Relaxed structures from a DFT study of cyclo[CH2CH2CHCHCH2CHCHCH] adsorbed on Al/Cu-terminated η2-CuAl(001) (axes b < c < a)

They can include metastable forms and reference structures, such as a clean host or a free molecule. Learned potentials proposed many of the starting structures, and made any amorphous part.

A slab (Al60C8Cu55H11), relaxed in rev-vdW-DF2 with the first 80 atoms held:
134
Lattice="11.861 0 0 -5.7262 10.3872 0 0 0 30" pbc="T T F"
Al 3.222 1.439 6
Cu 5.719 1.651 6.026
Al -0.295 3.516 6
Cu 2.202 3.728 6.026
Al 8.048 5.594 6
Cu -1.315 5.806 6.026
Al 4.531 7.671 6
Cu 7.028 7.883 6.026
Al 1.013 9.749 6
Cu 3.511 9.961 6.026
Al 8.217 1.863 6.053
Al 4.699 3.94 6.053
Al 1.182 6.018 6.053
Al -2.335 8.095 6.053
Al 6.008 10.173 6.053
Cu 1.074 1.818 7.314
Cu 9.417 3.895 7.314
Cu 5.9 5.973 7.314
Cu 2.382 8.05 7.314
Cu -1.135 10.128 7.314
Cu 10.333 1.429 7.399
Cu 6.815 3.507 7.399
Cu 3.298 5.584 7.399
Cu -0.219 7.662 7.399
Cu -3.737 9.739 7.399
Al 5.745 1.694 8.638
Al 2.228 3.772 8.638
Al -1.29 5.849 8.638
Al 7.054 7.926 8.638
Al 3.536 10.004 8.638
Al 2.954 0.985 8.86
Al -0.563 3.063 8.86
Al 7.78 5.14 8.86
Al 4.263 7.217 8.86
Al 0.745 9.295 8.86
Al 0.163 0.276 9.083
Al 8.507 2.353 9.083
Al 4.989 4.431 9.083
Al 1.472 6.508 9.083
Al -2.046 8.586 9.083
Cu 7.436 0.541 10.321
Cu 3.919 2.618 10.321
Cu 0.401 4.696 10.321
Cu -3.116 6.773 10.321
Cu 5.227 8.851 10.321
Cu 4.834 0.152 10.406
Cu 1.317 2.229 10.406
Cu -2.201 4.307 10.406
Cu 6.143 6.384 10.406
Cu 2.625 8.462 10.406
Al 9.552 0.107 11.668
Cu 0.189 0.319 11.694
Al 2.686 0.531 11.72
Al 6.035 2.185 11.668
Cu 8.532 2.397 11.694
Al -0.832 2.608 11.72
Al 2.517 4.262 11.668
Cu 5.015 4.474 11.694
Al 7.512 4.686 11.72
Al -1 6.34 11.668
Cu 1.497 6.551 11.694
Al 3.995 6.763 11.72
Al -4.518 8.417 11.668
Cu -2.02 8.629 11.694
Al 0.477 8.841 11.72
Cu 7.404 0.486 12.982
Cu 3.886 2.564 12.982
Cu 0.369 4.641 12.982
Cu -3.148 6.718 12.982
Cu 5.195 8.796 12.982
Cu 4.802 0.097 13.067
Cu 1.284 2.175 13.067
Cu -2.233 4.252 13.067
Cu 6.111 6.33 13.067
Cu 2.593 8.407 13.067
Al 0.214 0.362 14.305
Al 8.557 2.44 14.305
Al 5.04 4.517 14.305
Al 1.523 6.595 14.305
Al -1.995 8.672 14.305
Al 5.782 1.756 14.531
Al 2.265 3.842 14.53
Al 3.581 10.07 14.531
Al -1.233 5.86 14.575
Al 7.042 7.981 14.572
Al 2.989 1.032 14.741
Al -0.497 3.082 14.745
Al 7.789 5.161 14.742
Al 4.249 7.286 14.746
Al 0.77 9.349 14.739
Cu -2.893 7.132 15.957
Cu -0.33 7.559 16.011
Cu -3.776 9.593 16.016
Cu 10.256 1.29 16.061
Cu 6.722 3.348 16.074
Cu 3.216 5.449 16.06
Cu 7.69 0.972 16.18
Cu 4.175 3.048 16.18
Cu 0.641 5.162 16.203
Cu 5.523 9.287 16.209
Al 8.974 3.132 17.047
Al 5.453 5.224 17.034
Al 0.592 0.982 17.104
Al 1.886 7.226 17.098
Cu 3.033 1.101 17.24
Cu -0.476 3.258 17.244
Cu 4.399 7.39 17.245
Cu 0.806 9.421 17.238
Al 5.455 1.204 17.262
Al 1.994 3.388 17.3
Cu 7.879 5.286 17.254
Al 3.311 9.611 17.299
Al 7.016 7.674 17.543
Al -1.781 9.057 17.546
Al -1.483 5.674 17.573
H -0.427 7.124 19.235
C -2.335 8.037 19.24
C -1.472 6.757 19.312
C -3.87 7.975 19.329
H -4.198 9.007 19.569
H 7.771 3.602 19.839
H 6.219 5.299 19.774
H -1.726 3.908 19.937
C 8.145 4.601 20.101
C 7.235 5.6 20.057
H -1.987 8.696 20.07
C 7.381 7.052 20.423
C -2.297 4.613 20.576
C -1.538 5.943 20.626
H 6.369 7.432 20.645
H -0.505 5.691 20.923
H -1.931 6.576 21.44
H -3.902 7.155 21.358
H -2.281 4.146 21.581

A slab (Al60C8Cu55H11), relaxed in rev-vdW-DF2 with the first 80 atoms held:
134
Lattice="11.861 0 0 -5.7262 10.3872 0 0 0 30" pbc="T T F"
Al 3.222 1.439 6
Cu 5.719 1.651 6.026
Al -0.295 3.516 6
Cu 2.202 3.728 6.026
Al 8.048 5.594 6
Cu -1.315 5.806 6.026
Al 4.531 7.671 6
Cu 7.028 7.883 6.026
Al 1.013 9.749 6
Cu 3.511 9.961 6.026
Al 8.217 1.863 6.053
Al 4.699 3.94 6.053
Al 1.182 6.018 6.053
Al -2.335 8.095 6.053
Al 6.008 10.173 6.053
Cu 1.074 1.818 7.314
Cu 9.417 3.895 7.314
Cu 5.9 5.973 7.314
Cu 2.382 8.05 7.314
Cu -1.135 10.128 7.314
Cu 10.333 1.429 7.399
Cu 6.815 3.507 7.399
Cu 3.298 5.584 7.399
Cu -0.219 7.662 7.399
Cu -3.737 9.739 7.399
Al 5.745 1.694 8.638
Al 2.228 3.772 8.638
Al -1.29 5.849 8.638
Al 7.054 7.926 8.638
Al 3.536 10.004 8.638
Al 2.954 0.985 8.86
Al -0.563 3.063 8.86
Al 7.78 5.14 8.86
Al 4.263 7.217 8.86
Al 0.745 9.295 8.86
Al 0.163 0.276 9.083
Al 8.507 2.353 9.083
Al 4.989 4.431 9.083
Al 1.472 6.508 9.083
Al -2.046 8.586 9.083
Cu 7.436 0.541 10.321
Cu 3.919 2.618 10.321
Cu 0.401 4.696 10.321
Cu -3.116 6.773 10.321
Cu 5.227 8.851 10.321
Cu 4.834 0.152 10.406
Cu 1.317 2.229 10.406
Cu -2.201 4.307 10.406
Cu 6.143 6.384 10.406
Cu 2.625 8.462 10.406
Al 9.552 0.107 11.668
Cu 0.189 0.319 11.694
Al 2.686 0.531 11.72
Al 6.035 2.185 11.668
Cu 8.532 2.397 11.694
Al -0.832 2.608 11.72
Al 2.517 4.262 11.668
Cu 5.015 4.474 11.694
Al 7.512 4.686 11.72
Al -1 6.34 11.668
Cu 1.497 6.551 11.694
Al 3.995 6.763 11.72
Al -4.518 8.417 11.668
Cu -2.02 8.629 11.694
Al 0.477 8.841 11.72
Cu 7.404 0.486 12.982
Cu 3.886 2.564 12.982
Cu 0.369 4.641 12.982
Cu -3.148 6.718 12.982
Cu 5.195 8.796 12.982
Cu 4.802 0.097 13.067
Cu 1.284 2.175 13.067
Cu -2.233 4.252 13.067
Cu 6.111 6.33 13.067
Cu 2.593 8.407 13.067
Al 0.214 0.362 14.305
Al 8.557 2.44 14.305
Al 5.04 4.517 14.305
Al 1.523 6.595 14.305
Al -1.995 8.672 14.305
Al 5.797 1.775 14.523
Al 2.26 3.837 14.532
Al -1.249 5.918 14.518
Al 7.091 7.999 14.523
Al 3.566 10.042 14.576
Al -0.545 3.101 14.718
Al 4.316 7.245 14.741
Al 0.74 9.347 14.724
Al 2.987 1.031 14.756
Al 7.804 5.18 14.757
Cu 7.709 0.955 16.143
Cu 10.23 1.309 16.071
Cu 6.777 3.338 16.112
Cu 3.219 5.448 16.064
Cu -0.305 7.517 16.062
Cu -3.836 9.607 16.077
Cu 4.177 3.047 16.157
Cu 0.669 5.153 16.178
Cu -2.871 7.201 16.159
Cu 5.464 9.299 16.179
Al 5.414 5.13 17.111
Al 1.926 7.28 17.107
Al -1.632 9.295 17.111
Al 0.537 0.969 17.194
Cu -0.466 3.222 17.185
Al -1.559 5.406 17.236
Cu 4.359 7.38 17.239
Cu 0.828 9.451 17.2
Cu 3.027 1.136 17.262
Al 5.515 1.295 17.272
Al 1.993 3.373 17.285
Cu 7.874 5.262 17.261
Al 6.816 7.523 17.285
Al 8.896 2.921 17.471
Al 3.367 9.725 17.544
H 7.511 1.076 19.404
H -5.09 9.913 19.415
C 3.445 10.229 19.622
C 8.579 1.149 19.65
H -1.02 3.613 19.656
C 8.977 2.483 19.759
H 8.107 3.152 19.834
H 2.648 9.492 19.831
C 11.738 0.092 19.971
H 1.145 1.762 20.137
H 4.855 8.697 20.07
C 4.733 9.767 20.309
C 0.176 1.327 20.403
C -1.65 3.097 20.407
H -2.016 3.902 21.069
C -0.742 2.169 21.235
H 4.581 9.819 21.405
H 10.494 1.536 21.886
H -0.131 2.808 21.893

A slab (Al60C8Cu55H11), relaxed in rev-vdW-DF2 with the first 80 atoms held:
134
Lattice="11.861 0 0 -5.7262 10.3872 0 0 0 30" pbc="T T F"
Al 3.222 1.439 6
Cu 5.719 1.651 6.026
Al -0.295 3.516 6
Cu 2.202 3.728 6.026
Al 8.048 5.594 6
Cu -1.315 5.806 6.026
Al 4.531 7.671 6
Cu 7.028 7.883 6.026
Al 1.013 9.749 6
Cu 3.511 9.961 6.026
Al 8.217 1.863 6.053
Al 4.699 3.94 6.053
Al 1.182 6.018 6.053
Al -2.335 8.095 6.053
Al 6.008 10.173 6.053
Cu 1.074 1.818 7.314
Cu 9.417 3.895 7.314
Cu 5.9 5.973 7.314
Cu 2.382 8.05 7.314
Cu -1.135 10.128 7.314
Cu 10.333 1.429 7.399
Cu 6.815 3.507 7.399
Cu 3.298 5.584 7.399
Cu -0.219 7.662 7.399
Cu -3.737 9.739 7.399
Al 5.745 1.694 8.638
Al 2.228 3.772 8.638
Al -1.29 5.849 8.638
Al 7.054 7.926 8.638
Al 3.536 10.004 8.638
Al 2.954 0.985 8.86
Al -0.563 3.063 8.86
Al 7.78 5.14 8.86
Al 4.263 7.217 8.86
Al 0.745 9.295 8.86
Al 0.163 0.276 9.083
Al 8.507 2.353 9.083
Al 4.989 4.431 9.083
Al 1.472 6.508 9.083
Al -2.046 8.586 9.083
Cu 7.436 0.541 10.321
Cu 3.919 2.618 10.321
Cu 0.401 4.696 10.321
Cu -3.116 6.773 10.321
Cu 5.227 8.851 10.321
Cu 4.834 0.152 10.406
Cu 1.317 2.229 10.406
Cu -2.201 4.307 10.406
Cu 6.143 6.384 10.406
Cu 2.625 8.462 10.406
Al 9.552 0.107 11.668
Cu 0.189 0.319 11.694
Al 2.686 0.531 11.72
Al 6.035 2.185 11.668
Cu 8.532 2.397 11.694
Al -0.832 2.608 11.72
Al 2.517 4.262 11.668
Cu 5.015 4.474 11.694
Al 7.512 4.686 11.72
Al -1 6.34 11.668
Cu 1.497 6.551 11.694
Al 3.995 6.763 11.72
Al -4.518 8.417 11.668
Cu -2.02 8.629 11.694
Al 0.477 8.841 11.72
Cu 7.404 0.486 12.982
Cu 3.886 2.564 12.982
Cu 0.369 4.641 12.982
Cu -3.148 6.718 12.982
Cu 5.195 8.796 12.982
Cu 4.802 0.097 13.067
Cu 1.284 2.175 13.067
Cu -2.233 4.252 13.067
Cu 6.111 6.33 13.067
Cu 2.593 8.407 13.067
Al 0.214 0.362 14.305
Al 8.557 2.44 14.305
Al 5.04 4.517 14.305
Al 1.523 6.595 14.305
Al -1.995 8.672 14.305
Al 5.794 1.766 14.521
Al 7.094 7.992 14.525
Al 3.578 10.076 14.534
Al 2.26 3.8 14.584
Al -1.284 5.898 14.578
Al 3.016 1.004 14.725
Al 7.78 5.199 14.736
Al 4.283 7.268 14.749
Al 0.778 9.337 14.729
Al -0.545 3.129 14.817
Cu -0.263 7.513 16.046
Cu 10.252 1.296 16.075
Cu 6.754 3.365 16.058
Cu 0.637 5.117 16.086
Cu 3.193 5.46 16.079
Cu -3.824 9.598 16.053
Cu 7.707 0.982 16.177
Cu 4.186 3.072 16.163
Cu -2.824 7.202 16.183
Cu 5.485 9.293 16.183
Al 0.642 1.107 17.002
Al 8.987 3.129 17.09
Al 5.425 5.14 17.102
Al -1.615 9.322 17.054
Cu 3.048 1.173 17.201
Cu 7.905 5.301 17.227
Cu 4.352 7.351 17.247
Cu 0.839 9.434 17.211
Al 5.519 1.319 17.299
Al 6.843 7.536 17.296
Al 3.266 9.537 17.268
Cu -0.449 3.28 17.388
Al 1.802 7.036 17.446
Al 2.105 3.546 17.554
Al -1.415 5.573 17.6
C 0.255 3.267 19.387
H 0.071 8.01 19.356
H 0.338 2.17 19.47
C 1.683 3.81 19.502
C 0.176 6.931 19.533
C -1.055 6.191 19.574
C 1.498 6.499 19.626
H -1.897 6.899 19.649
H 2.198 7.325 19.833
H 2.295 3.074 20.059
H 10.105 3.11 20.075
C 2.003 5.164 20.154
H 3.104 5.239 20.165
C -0.838 3.638 20.387
C -1.177 5.111 20.673
H -2.219 5.141 21.028
H 1.71 5.121 21.223
H -0.562 3.188 21.365
H -0.57 5.452 21.528

A slab (Al60C8Cu55H11), relaxed in rev-vdW-DF2 with the first 80 atoms held:
134
Lattice="11.861 0 0 -5.7262 10.3872 0 0 0 30" pbc="T T F"
Al 3.222 1.439 6
Cu 5.719 1.651 6.026
Al -0.295 3.516 6
Cu 2.202 3.728 6.026
Al 8.048 5.594 6
Cu -1.315 5.806 6.026
Al 4.531 7.671 6
Cu 7.028 7.883 6.026
Al 1.013 9.749 6
Cu 3.511 9.961 6.026
Al 8.217 1.863 6.053
Al 4.699 3.94 6.053
Al 1.182 6.018 6.053
Al -2.335 8.095 6.053
Al 6.008 10.173 6.053
Cu 1.074 1.818 7.314
Cu 9.417 3.895 7.314
Cu 5.9 5.973 7.314
Cu 2.382 8.05 7.314
Cu -1.135 10.128 7.314
Cu 10.333 1.429 7.399
Cu 6.815 3.507 7.399
Cu 3.298 5.584 7.399
Cu -0.219 7.662 7.399
Cu -3.737 9.739 7.399
Al 5.745 1.694 8.638
Al 2.228 3.772 8.638
Al -1.29 5.849 8.638
Al 7.054 7.926 8.638
Al 3.536 10.004 8.638
Al 2.954 0.985 8.86
Al -0.563 3.063 8.86
Al 7.78 5.14 8.86
Al 4.263 7.217 8.86
Al 0.745 9.295 8.86
Al 0.163 0.276 9.083
Al 8.507 2.353 9.083
Al 4.989 4.431 9.083
Al 1.472 6.508 9.083
Al -2.046 8.586 9.083
Cu 7.436 0.541 10.321
Cu 3.919 2.618 10.321
Cu 0.401 4.696 10.321
Cu -3.116 6.773 10.321
Cu 5.227 8.851 10.321
Cu 4.834 0.152 10.406
Cu 1.317 2.229 10.406
Cu -2.201 4.307 10.406
Cu 6.143 6.384 10.406
Cu 2.625 8.462 10.406
Al 9.552 0.107 11.668
Cu 0.189 0.319 11.694
Al 2.686 0.531 11.72
Al 6.035 2.185 11.668
Cu 8.532 2.397 11.694
Al -0.832 2.608 11.72
Al 2.517 4.262 11.668
Cu 5.015 4.474 11.694
Al 7.512 4.686 11.72
Al -1 6.34 11.668
Cu 1.497 6.551 11.694
Al 3.995 6.763 11.72
Al -4.518 8.417 11.668
Cu -2.02 8.629 11.694
Al 0.477 8.841 11.72
Cu 7.404 0.486 12.982
Cu 3.886 2.564 12.982
Cu 0.369 4.641 12.982
Cu -3.148 6.718 12.982
Cu 5.195 8.796 12.982
Cu 4.802 0.097 13.067
Cu 1.284 2.175 13.067
Cu -2.233 4.252 13.067
Cu 6.111 6.33 13.067
Cu 2.593 8.407 13.067
Al 0.214 0.362 14.305
Al 8.557 2.44 14.305
Al 5.04 4.517 14.305
Al 1.523 6.595 14.305
Al -1.995 8.672 14.305
Al 2.27 3.834 14.528
Al -1.252 5.913 14.532
Al 7.097 7.99 14.529
Al 3.588 10.093 14.509
Al 5.764 1.736 14.584
Al 2.955 1.045 14.742
Al -0.539 3.107 14.75
Al 7.806 5.183 14.737
Al 0.795 9.321 14.734
Al 4.293 7.275 14.76
Cu 10.225 1.309 16.086
Cu 6.771 3.357 16.063
Cu 3.218 5.444 16.055
Cu -0.306 7.523 16.072
Cu -3.816 9.602 16.063
Cu 7.673 0.983 16.158
Cu 4.208 3.047 16.196
Cu 0.653 5.123 16.173
Cu -2.846 7.218 16.18
Cu 5.491 9.288 16.169
Al 0.584 0.992 17.11
Al 5.423 5.149 17.078
Al 1.895 7.218 17.103
Al -1.595 9.364 17.09
Cu 3.058 1.153 17.239
Cu 7.874 5.287 17.221
Cu 0.837 9.46 17.227
Al 3.301 9.616 17.242
Cu -0.483 3.2 17.254
Al 2.008 3.385 17.306
Al -1.561 5.385 17.265
Cu 4.355 7.373 17.268
Al 6.832 7.535 17.303
Al 8.844 2.916 17.471
Al 5.594 1.413 17.577
H 9.748 0.704 19.426
H 6.883 3.706 19.381
C 7.128 2.662 19.626
C 5.944 1.857 19.656
C 8.519 2.49 19.686
H 5.067 2.517 19.765
H 9.015 3.464 19.814
H 0.449 8.951 19.771
C 9.362 1.35 20.24
C 0.902 9.812 20.277
H 4.691 0.299 20.403
H 2.745 8.819 20.399
C 5.741 0.609 20.531
C 2.186 9.728 20.648
H 10.265 1.81 20.674
C 8.693 0.443 21.296
H 5.842 0.92 21.588
H 9.484 0.005 21.925
H 8.055 1.056 21.954

A slab (Al60C8Cu55H11), relaxed in rev-vdW-DF2 with the first 80 atoms held:
134
Lattice="11.861 0 0 -5.7262 10.3872 0 0 0 30" pbc="T T F"
Al 3.222 1.439 6
Cu 5.719 1.651 6.026
Al -0.295 3.516 6
Cu 2.202 3.728 6.026
Al 8.048 5.594 6
Cu -1.315 5.806 6.026
Al 4.531 7.671 6
Cu 7.028 7.883 6.026
Al 1.013 9.749 6
Cu 3.511 9.961 6.026
Al 8.217 1.863 6.053
Al 4.699 3.94 6.053
Al 1.182 6.018 6.053
Al -2.335 8.095 6.053
Al 6.008 10.173 6.053
Cu 1.074 1.818 7.314
Cu 9.417 3.895 7.314
Cu 5.9 5.973 7.314
Cu 2.382 8.05 7.314
Cu -1.135 10.128 7.314
Cu 10.333 1.429 7.399
Cu 6.815 3.507 7.399
Cu 3.298 5.584 7.399
Cu -0.219 7.662 7.399
Cu -3.737 9.739 7.399
Al 5.745 1.694 8.638
Al 2.228 3.772 8.638
Al -1.29 5.849 8.638
Al 7.054 7.926 8.638
Al 3.536 10.004 8.638
Al 2.954 0.985 8.86
Al -0.563 3.063 8.86
Al 7.78 5.14 8.86
Al 4.263 7.217 8.86
Al 0.745 9.295 8.86
Al 0.163 0.276 9.083
Al 8.507 2.353 9.083
Al 4.989 4.431 9.083
Al 1.472 6.508 9.083
Al -2.046 8.586 9.083
Cu 7.436 0.541 10.321
Cu 3.919 2.618 10.321
Cu 0.401 4.696 10.321
Cu -3.116 6.773 10.321
Cu 5.227 8.851 10.321
Cu 4.834 0.152 10.406
Cu 1.317 2.229 10.406
Cu -2.201 4.307 10.406
Cu 6.143 6.384 10.406
Cu 2.625 8.462 10.406
Al 9.552 0.107 11.668
Cu 0.189 0.319 11.694
Al 2.686 0.531 11.72
Al 6.035 2.185 11.668
Cu 8.532 2.397 11.694
Al -0.832 2.608 11.72
Al 2.517 4.262 11.668
Cu 5.015 4.474 11.694
Al 7.512 4.686 11.72
Al -1 6.34 11.668
Cu 1.497 6.551 11.694
Al 3.995 6.763 11.72
Al -4.518 8.417 11.668
Cu -2.02 8.629 11.694
Al 0.477 8.841 11.72
Cu 7.404 0.486 12.982
Cu 3.886 2.564 12.982
Cu 0.369 4.641 12.982
Cu -3.148 6.718 12.982
Cu 5.195 8.796 12.982
Cu 4.802 0.097 13.067
Cu 1.284 2.175 13.067
Cu -2.233 4.252 13.067
Cu 6.111 6.33 13.067
Cu 2.593 8.407 13.067
Al 0.214 0.362 14.305
Al 8.557 2.44 14.305
Al 5.04 4.517 14.305
Al 1.523 6.595 14.305
Al -1.995 8.672 14.305
Al 5.797 1.753 14.533
Al 2.266 3.838 14.526
Al -1.252 5.916 14.537
Al 7.094 8.005 14.537
Al 3.553 10.046 14.594
Al -0.537 3.1 14.723
Al 4.291 7.241 14.698
Al 2.979 1.031 14.752
Al 7.824 5.186 14.751
Al 0.75 9.363 14.754
Cu 10.294 1.283 16.069
Cu 6.741 3.371 16.058
Cu 3.213 5.444 16.058
Cu -0.296 7.534 16.064
Cu -3.843 9.625 16.097
Cu 7.756 0.972 16.248
Cu 4.183 3.052 16.167
Cu 0.672 5.156 16.175
Cu -2.866 7.236 16.194
Cu 5.472 9.301 16.163
Al 8.951 3.102 17.063
Al 5.433 5.177 17.073
Al 1.921 7.274 17.1
Al -1.609 9.32 17.099
Cu -0.466 3.237 17.193
Cu 4.354 7.379 17.16
Cu 3.048 1.136 17.256
Al 5.538 1.314 17.311
Al 1.966 3.322 17.25
Cu 7.871 5.326 17.254
Al -1.513 5.483 17.314
Cu 0.869 9.463 17.258
Al 6.83 7.623 17.374
Al 0.516 0.868 17.461
Al 3.413 9.671 17.615
H 10.206 1.642 19.271
H 4.348 7.166 19.432
C 0.148 0.65 19.627
C 10.603 0.669 19.587
H 0.544 1.672 19.74
C 3.891 10.056 19.744
H -3.584 8.232 19.802
H 8.625 0.128 19.879
H 6.695 6.604 19.861
C 6.314 7.62 20.035
C -4.603 8.589 19.999
H 2.066 0.061 20.285
C 4.849 7.623 20.319
C -4.683 10.048 20.37
C 4.08 8.885 20.716
H 3.068 8.538 20.981
H 4.691 6.872 21.118
H -4.932 10.098 21.448
H 4.509 9.284 21.652
